When solid C7H20BNOSi (SMILES [BH3-][N+]1([Si](C)(C)C)CCOCC1) (molecular crystal, space group P21/c, 4 formula units per primitive cell) is calculated with rev-vdW-DF2 (remark: this method missed its lab check on differences between like compounds; probably too high, as the crystal has no thermal expansion or disorder), the S_gas − S_solid at 298 K and 1 bar is 210 J/(mol K).